Computed values

Formula  Symmetry  Case  Theory  Remark  Work function φ [eV]
tetragonal Fe2MnPt (100)  I4/mmm  5.4-Å-thick slab  HSE12s  not the ground state  4.1
tetragonal Al4GeRh (110)  I4_1/amd  4.2-Å-thick slab  r2SCAN  -  4.7
orthorhombic GePtSi2Zr2 (100)  Pmn2_1  4.0-Å-thick slab  r2SCAN+SOC  -  4.6
PtS6V2  -  titanium-on-vanadium substitution (Ti_V) in a sheet, substituted fraction x = 1/6  PBEsol  -  5.6